Computed values

| Compound | Case | Theory | Remark | Shortest Sn-Cu distance from the solute [Å] | Bader partial charge of the Sn impurity atom [e] | Voronoi volume V$_{V}$ of solute Sn [Å3] |
|---|---|---|---|---|---|---|
| tin at the coincidence-lattice interface between the (001) faces of Cu and TiN | most stable site, one solute atom per 0.83 nm², matched at 13:9 surface cells, rotated by 33.7°, TiN strained by 1.5% and 1.5% | r2SCAN meta-GGA | an idealized interface, with no sites tried inside the TiN | 2.58 | 0.34 | 14.7 |